Computed values

According to GGA-PBEsol, TaVCr4Ga2 (space group I4/mmm) (remark: doubtful) has a transverse sound velocity vt of the polycrystalline aggregate of 3.181 km s⁻¹ and a Debye temperature from elastic constants of 448.2 K. At the rVV10 level, SnGe2S5Te (space group P1) (remark: without LO-TO splitting) shows an ω_max(Γ) of 314 cm^-1. At the r²SCAN level, MgBeGe2P4 (space group I-4) (in the MgBeSi2P4 lattice) shows an average nearest-neighbour interatomic distance of 2.240 Å and a Ge-site bond length averaged over the 4 nearest neighbours of 2.307 Å. According to rev-vdW-DF2, ordered PtSe1.5Te0.5 (space group P3m1) has a formation energy from the elements of -0.33 eV per atom.